DFT results

rev-vdW-DF2 gives the (10-10) facet of Mg<sub>3</sub>VRh<sub>4</sub> (R-3m, no. 166) (film thickness 5.0 Å) (remark: doubtful: it includes the strain energy of another functional's geometry) a surface energy of 2.0 J m⁻².

MACE-MPA-0 (machine-learned potential) predicts that Fe₂ErSi₂ (100) (I4/mmm, tetragonal) (d_slab = 7.8 Å) has a surface energy of 2.1 J m⁻².

r2SCAN+SOC gives the (100) facet of KAgInCl<sub>6</sub> (C2, no. 5) (film thickness 6.9 Å) (remark: doubtful: it includes the strain energy of another functional's geometry) a surface energy of 0.2 J m⁻².

mBEEF gives the (100) facet of RuWO<sub>5</sub> (Pmma, no. 51) (film thickness 5.8 Å) (remark: doubtful: it includes the strain energy of another functional's geometry) a surface energy of 1.0 J m⁻².